[GGA-PBEsol] AlAsGaSb (P3m1), (11-20)-oriented surface, 6.2 Å slab: VBM depth below vacuum = 5.07 eV
[r²SCAN] B2 RuTi (Pm-3m), (110)-oriented surface, 6.5 Å slab (remark: doubtful: it includes the strain energy of another functional's geometry): surface energy γ = 2.81 J/m^2